DFT results

Within r2SCAN + T-matrix and Boltzmann transport, Au$_{Hf}$ in monoclinic HfO$_2$ (charge -3, Au relaxed off the site, like an interstitial beside a vacancy, no free-carrier scattering, 1e20 defects/cm³) (remark: this method missed its lab check on dopants that give free carriers; the defect's scattering is probably a little low; the host's anharmonic force constants fit less well than usual) is found to have a mode-averaged phonon-defect scattering rate at 1.5 THz with only the interatomic force constants (IFCs) perturbed of 61 ns⁻¹, a mode-averaged phonon-defect scattering rate at 2 THz with only the interatomic force constants (IFCs) perturbed of 170 ns⁻¹, a mode-averaged phonon-defect scattering rate at 3 THz with only the interatomic force constants (IFCs) perturbed of 120 ns⁻¹, a mode-averaged phonon-defect scattering rate at 4 THz with only the interatomic force constants (IFCs) perturbed of 110 ns⁻¹, a mode-averaged phonon-defect scattering rate at 6 THz with only the interatomic force constants (IFCs) perturbed of 140 ns⁻¹ and a mode-averaged phonon-defect scattering rate at 8 THz with only the interatomic force constants (IFCs) perturbed of 160 ns⁻¹.